compound & case & functional & remark & result \\
\hline
amorphous mixed oxide of indium, gallium and zinc in the atomic proportions 2:1:3 & Zn atom (bonded to 4 O; to 3 O without the defect; 3.81 Å from the defect) at interstitial H (charge -1; as a hydroxyl; nearest metals Ga at 2.3 Å, Zn at 2.6 Å, Ga at 2.6 Å, In at 2.8 Å and In at 2.8 Å) & LAK on r2SCAN geometries & such values missed their lab check; a learned potential made the glass; metals trap two of the electrons, and in HSE06 such forms are almost never as stable as charge +1; includes a lasting rearrangement of the glass & quadrupole coupling C_Q of ⁶⁷Zn 25.9 MHz \\
α-quartz silica & P_Si-Sn_Si, charge 0, spin 1/2, about C1 symmetry, nucleus: O with 1 Si at 1.59 Å and 1 Sn at 1.96 Å, 1.96 Å from the atom with the most spin & HSE & - & principal ¹⁷O hyperfine value (smallest in size) -49.6 MHz; principal ¹⁷O hyperfine value (middle in size) -49.8 MHz; principal ¹⁷O hyperfine value (largest in size) -75.8 MHz; core-polarization part of the isotropic ¹⁷O hyperfine coupling 5.91 MHz \\
baddeleyite (zirconia) & Ti_Zr-O_i, charge -1, spin 1/2, about C1 symmetry, nucleus: Zr with 7 O at 2.06 to 2.28 Å, 3.2 Å from the atom with the most spin & r2SCAN on HSE06 geometries & this charge is never the stable one; the sign means little, as η is near 1 & quadrupole coupling eQVzz/h of ⁹¹Zr -19.7 MHz \\
HfO2(-111) (monoclinic, hydroxylated, 2.3 terminal OH + 2.3 bridging OH + 2.3 H2O per nm²) & C atom (bonded to H, O and 2 C) of intact adsorbed iPrOH, coverage 0.76 per nm² & r2SCAN+rVV10 & - & bond length C-H 1.10 Å; bond length C-O 1.45 Å; bond length C-C 1.51 Å; height above the adsorbate-free surface's top heavy atom 1.5 Å \\